First-principles data

compound, system, theory, result
"TS(TiF4 + SiH2Cl2 → Ti(SiHCl2)F3 + HF, gas-phase silylation)", singlet pathway, ωB97X-D3(BJ), r_H–F (forming bond) 1.11 Å; Mayer bond order of the forming H-F bond 0.51
the transition state of the gas-phase protolysis IrF6 + HI → IrF5I + HF, "quartet path, step 1 of 2", ωB97X-D3(BJ), d(H–F) for the bond formed by the reaction 2.57 Å; Mayer bond order of the H–F bond formed in the reaction 0.00
reactant adduct in the vapor-phase protolysis step TaF5 + CH3OH → Ta(CH3O)F4 + HF, singlet state, ωB97X-D3(BJ), d(H–F) for the bond formed by the reaction 2.33 Å; Mayer bond order of the H–F bond formed in the reaction 0.00
"TS(MoO2F2 + SiH4 → MoO2(SiH3)F + HF, gas-phase silylation)", singlet pathway, ωB97X-D3(BJ), r_H–F (forming bond) 1.17 Å; Mayer bond order of the forming H-F bond 0.43
reactant adduct in the vapor-phase protolysis step MoOF4 + HCOOH → MoO(HCOO)F3 + HF, singlet state, ωB97X-D3(BJ), d(H–F) for the bond formed by the reaction 1.73 Å; Mayer bond order of the H–F bond formed in the reaction 0.06
the gas-phase reaction HF + Si(OCH3)(OSiH3)3 → Si(OH)(OSiH3)3 + CH3F, second reactant: a molecular model of a methoxy group; surface modeled: silica, ωB97X-D3(BJ), r(H–F) of the reacting bond in the first reactant 0.93 Å; Mayer bond order in reactant 1 of the H–F bond involved in the reaction 0.97; R_C–O (reacting bond in reactant 2) 1.42 Å; Mayer bond order of the reacting C-O bond in the second reactant 0.87; q_Hirshfeld(C) in reactant 2 -0.02 e
transition state for HF + cyclo[OSiH2OSiH2OSiH2OSiH2] → HOSiH2OSiH2OSiH2OSiH2F in the gas phase, singlet path; second reactant: a molecular model of a siloxane ring of four Si; surface modeled: silica, ωB97X-D3(BJ), breaking hydrogen–fluorine bond distance 1.28 Å; MBO of the breaking H–F bond 0.35; breaking silicon–oxygen bond distance 1.79 Å; MBO of the breaking Si–O bond 0.76; r_H–O (forming bond) 1.10 Å; Mayer bond order of the forming H-O bond 0.58
reactant adduct in the vapor-phase protolysis step HfF4 + HCOOH → Hf(HCOO)F3 + HF, singlet state, ωB97X-D3(BJ), d(H–F) for the bond formed by the reaction 1.63 Å; Mayer bond order of the H–F bond formed in the reaction 0.11
the product complex of the gas-phase protolysis MoF6 + N2H4 → Mo(NH2NH)F5 + HF, singlet, ωB97X-D3(BJ), d(H–F) for the bond formed by the reaction 0.95 Å; Mayer bond order of the H–F bond formed in the reaction 0.89
transition state for the gas-phase protolysis reaction ZrF4 + HI → ZrF3I + HF, singlet pathway, ωB97X-D3(BJ), r_H–F (forming bond) 1.27 Å; Mayer bond order of the forming H-F bond 0.30
the reactant complex of the gas-phase protolysis RhF6 + HI → RhF5I + HF, quartet, ωB97X-D3(BJ), d(H–F) for the bond formed by the reaction 2.61 Å; Mayer bond order of the H–F bond formed in the reaction 0.00
transition state for the gas-phase protolysis reaction WOF4 + N2H4 → WO(NH2NH)F3 + HF, singlet pathway, ωB97X-D3(BJ), r_H–F (forming bond) 1.10 Å; Mayer bond order of the forming H-F bond 0.57
the transition state of the gas-phase silylation WF6 + SiH2Cl2 → W(SiHCl2)F5 + HF, singlet path, ωB97X-D3(BJ), r_H–F (forming bond) 1.19 Å; Mayer bond order of the forming H-F bond 0.35
transition state for the gas-phase protolysis reaction MoF6 + CH3OH → Mo(CH3O)F5 + HF, singlet pathway, ωB97X-D3(BJ), r_H–F (forming bond) 1.08 Å; Mayer bond order of the forming H-F bond 0.59